First-principles data

[DFT-PBEsol] tetragonal Sc9HfAl2 (#123): D(E) averaged from about 0.4 eV below to about 0.4 eV above E_F = 1.275 states/eV per atom